Computed values

rev-vdW-DF2 predicts that the reaction Mo(CH2CHCH2)* + O* → Mo* + CH2CH(CH2)O* on Mo(321) (remark: the saddle is only one stage's, and another may be higher; DFT didn't follow the whole path) has a TS Mo···C distance (bond cleavage) of 3.16 Å, a transition-state C–O distance for the bond being formed of 1.78 Å, a ν_imag of the transition state (magnitude, slab frozen) of 453 cm⁻¹, a net adsorbate charge at the transition state from Bader analysis of -1.58 e and a zero-point energy correction to the forward activation energy of -0.02 eV.